Computed values

SevenNet-0 (machine-learned potential) predicts that AcHO2 in P21/m has a mean atomic volume of 15.4 Å³/atom.
DFT-HSE06 gives BaCaTi2O6 in Pmm2 a mean atomic volume of 12.2 Å³/atom.
r²SCAN+rVV10 predicts that CoNiSi in Pnma has a mean atomic volume of 10.4 Å³/atom.
DFT-r2SCAN gives Ti2MoCoIr2Si3 in Amm2 a mean atomic volume of 13.8 Å³/atom.
rigid-ion Morse (force field) gives SrMg2Ti2O7 in Cm a mean atomic volume of 11.7 Å³/atom.
SevenNet-0 (machine-learned potential) gives PtSO4 in Cmcm (remark: doubtful: it relaxed to a cell whose proportions differ from the given one's by over 8%) a mean atomic volume of 13.1 Å³/atom.
DFT-PBEsol gives DyTi2In4 in I4/mmm a mean atomic volume of 21.3 Å³/atom.
MACE-MPA-0 (machine-learned potential) gives NaCl-type HfB a mean atomic volume of 14.3 Å³/atom.
DFT-HSE06 gives AgCd2AlO4 in I-42m a mean atomic volume of 14.4 Å³/atom.
SCAN predicts that SrCaYAgSe4 in P2/m has a mean atomic volume of 26.2 Å³/atom.
DFT-r2SCAN predicts that Al5InAs6 in P31m has a mean atomic volume of 23.7 Å³/atom.
DFT-r2SCAN gives Cr2Co3Ni3 in Fmmm (remark: doubtful) a mean atomic volume of 10.9 Å³/atom.
BEEF-vdW predicts that Cs2CdTiO4 in I-4 has a mean atomic volume of 21.8 Å³/atom.
DFT-PBEsol gives LaY4GaSe4 in Cm a mean atomic volume of 24.4 Å³/atom.
DFT-r2SCAN predicts that Ni4Cu3 in I4/mmm has a mean atomic volume of 10.9 Å³/atom.
SevenNet-0+D3(BJ) (machine-learned potential) predicts that Cd6SSe5 in P31m has a mean atomic volume of 28.2 Å³/atom.